Calculated properties

formula, space group, system, method, result, experimental value
Ni2IrPtSi2, #156, -, PET-OMat-S (machine-learned potential), lowest zone-center optical phonon frequency (negative if imaginary) 97.71 cm^-1, -
rock-salt cadmium sulfide, -, starting from the halite prototype, PBE+D4, calculated energy gap 0.25 eV, CdS (phase not stated): band gap = 2.4 eV (bulk crystal)